Q: What does r²SCAN give for IrNiCu4 (space group P4/mmm)?
A: The density of states within about 0.4 eV of the Fermi level is 0.787 states/eV per atom.

Task: estimate the r²SCAN result for TiAl (space group Pmma).
Answer: density of states within about 0.4 eV of the Fermi level 0.867 states/eV per atom, Drude plasma energy (mean over directions) 3.692 eV and resistivity times mean free path, ρλ (mean over directions) 12.41 10⁻¹⁶ Ω m²

Q: What does HSE give for TiZn2Ge (space group C2/m)?
A: The density of states within about 0.4 eV of the Fermi level is 0.265 states/eV per atom and the highest zone-centre vibration of the computed cell is 288.4 cm⁻¹.

Q: What does r²SCAN+rVV10 give for Hf3Au (space group Pm-3n)?
A: The density of states within about 0.4 eV of the Fermi level is 0.865 states/eV per atom.

Q: What does HSE give for Mg6La4LiAg (space group Fmm2)?
A: The density of states within about 0.4 eV of the Fermi level is 0.638 states/eV per atom.

Task: estimate the GGA-PBEsol result for ZrNbGe (space group I4/mmm).
Answer: density of states within about 0.4 eV of the Fermi level 0.533 states/eV per atom and highest zone-centre vibration of the computed cell 293.6 cm⁻¹

Task: estimate the vdW-DF-cx result for NbZr3Ti2N6 (space group P-3m1).
Answer: density of states within about 0.4 eV of the Fermi level 0.390 states/eV per atom

Task: estimate the r²SCAN result for BaLa3Al8 (space group P3m1).
Answer: density of states within about 0.4 eV of the Fermi level 0.576 states/eV per atom

Task: estimate the HSE result for Nb2Pd3Pt3 (space group C222).
Answer: density of states within about 0.4 eV of the Fermi level 0.360 states/eV per atom, shear modulus (Hill average) 102.9 GPa, Young's modulus (Hill average) 271.4 GPa, highest zone-centre vibration of the computed cell 219.2 cm⁻¹, energy of mixing from NbPd3 and NbPt3 in the I4/mmm structure -11.61 meV/atom and Poisson's ratio (Hill average) 0.319

Q: What does r²SCAN+rVV10 give for Sn4S3Se3Te2 (space group P3m1)?
A: The density of states within about 0.4 eV of the Fermi level is 0.173 states/eV per atom, the shear modulus (Hill average) is 17.50 GPa, the Young's modulus (Hill average) is 44.42 GPa, the elastic constant C11 is 94.92 GPa, the elastic constant C12 is 38.82 GPa and the elastic constant C13 is 13.96 GPa.

Task: estimate the optB88-vdW result for Sr4BiMoH4 (space group Cmmm).
Answer: density of states within about 0.4 eV of the Fermi level 0.358 states/eV per atom, spin polarisation near the Fermi level -21.14 % and largest spin moment on one atom 3.515 μB

Q: What does HSE give for Ti3GaN (space group P4/mbm)?
A: The density of states within about 0.4 eV of the Fermi level is 0.552 states/eV per atom.

Task: estimate the revTPSS result for Ta3C2P (space group P63/mmc).
Answer: density of states within about 0.4 eV of the Fermi level 0.355 states/eV per atom

Q: What does SCAN+rVV10 give for Y6AlGaSe4 (space group C2/m)?
A: The density of states within about 0.4 eV of the Fermi level is 0.241 states/eV per atom.

Q: What does PBEsol+D3(BJ) give for InGa2 (space group I41/amd)?
A: The density of states within about 0.4 eV of the Fermi level is 0.429 states/eV per atom.

Q: What does GGA-PBEsol give for Rb2NbF4 (space group Fmmm) (remark: doubtful: it relaxed to a cell whose proportions differ from the given one's by over 8%)?
A: The density of states within about 0.4 eV of the Fermi level is 0.731 states/eV per atom and the highest zone-centre vibration of the computed cell is 496.1 cm⁻¹.

Task: estimate the GGA-PBEsol result for Ga4Bi3Sb (space group P-43m).
Answer: density of states within about 0.4 eV of the Fermi level 0.097 states/eV per atom, shear modulus (Hill average) 22.86 GPa, Young's modulus (Hill average) 58.49 GPa, highest zone-centre vibration of the computed cell 195.2 cm⁻¹, energy of mixing from GaSb and GaBi in the F-43m structure 5.239 meV/atom and Poisson's ratio (Hill average) 0.279

Task: estimate the GGA-PBEsol result for Mn3Pb (space group P4mm) (with the lattice vectors of Mn3Sn).
Answer: density of states within about 0.4 eV of the Fermi level 0.903 states/eV per atom, highest zone-centre vibration of the computed cell 277.3 cm⁻¹ and largest spin moment on one atom 2.710 μB

Q: What does GGA-PBEsol give for CaPd2SiAs (space group Fmm2)?
A: The density of states within about 0.4 eV of the Fermi level is 0.460 states/eV per atom.

Task: estimate the r²SCAN result for Zr3Nb2MoN6 (space group P3m1).
Answer: density of states within about 0.4 eV of the Fermi level 0.386 states/eV per atom

Task: estimate the r²SCAN result for BaIrRhB2 (space group F222).
Answer: density of states within about 0.4 eV of the Fermi level 0.249 states/eV per atom

Q: What does optB86b-vdW give for Sr3Hf3Sb2P4 (space group P-1) (with the lattice vectors of Ba3Hf3Sb2P4)?
A: The density of states within about 0.4 eV of the Fermi level is 0.217 states/eV per atom.

When unstrained MnB2 (P6/mmm) is measured, the ordered moment is 2.6 μB (for Mn, 77 K).
Task: estimate the DFT-LDA result for AlB2-type MnB2 (+1.5% [1-100] uniaxial strain).
Answer: density of states within about 0.4 eV of the Fermi level 0.306 states/eV per atom and largest spin moment on one atom 2.206 μB

Task: estimate the HSE result for ScCoIr2B2 (space group Cccm).
Answer: density of states within about 0.4 eV of the Fermi level 0.237 states/eV per atom, shear modulus (Hill average) 129.9 GPa, Young's modulus (Hill average) 335.2 GPa, highest zone-centre vibration of the computed cell 880.8 cm⁻¹, Poisson's ratio (Hill average) 0.290 and longitudinal speed of sound in a polycrystal 6.088 km/s

Task: estimate the HSE result for Zr6NiInGa (space group P-6).
Answer: density of states within about 0.4 eV of the Fermi level 0.851 states/eV per atom, shear modulus (Hill average) 59.86 GPa, Young's modulus (Hill average) 152.7 GPa, highest zone-centre vibration of the computed cell 218.7 cm⁻¹, energy of mixing from Zr6NiIn2 and Zr6NiGa2 in the P-62m structure -0.767 meV/atom and Poisson's ratio (Hill average) 0.275

Task: estimate the DFT-LDA result for Ni4Mg3In5 (space group P-43m) (with the lattice vectors of Pt4Mg3In5).
Answer: density of states within about 0.4 eV of the Fermi level 0.564 states/eV per atom

Task: estimate the rVV10 result for GeTe2 (space group P21/c) (with the lattice vectors of SiTe2).
Answer: density of states within about 0.4 eV of the Fermi level 0.371 states/eV per atom

Task: estimate the mTASK result for AlB2P3 (space group P3m1) (at p = 5 GPa).
Answer: density of states within about 0.4 eV of the Fermi level 0.056 states/eV per atom

Task: estimate the optB88-vdW result for HfTaSeTe3 (space group P1).
Answer: density of states within about 0.4 eV of the Fermi level 0.516 states/eV per atom

Q: What does GGA-PBEsol give for Zr3TiPd2 (space group Amm2)?
A: The density of states within about 0.4 eV of the Fermi level is 0.753 states/eV per atom, the shear modulus (Hill average) is 51.37 GPa, the Young's modulus (Hill average) is 137.1 GPa, the highest zone-centre vibration of the computed cell is 246.8 cm⁻¹, the energy of mixing from Zr2Pd and Ti2Pd in the I4/mmm structure is 25.94 meV/atom and the Poisson's ratio (Hill average) is 0.334.

Task: estimate the WC result for WC-type TaN.
Answer: density of states within about 0.4 eV of the Fermi level 0.064 states/eV per atom

Task: estimate the TM result for Ca3As2P (space group P-62m).
Answer: density of states within about 0.4 eV of the Fermi level 0.075 states/eV per atom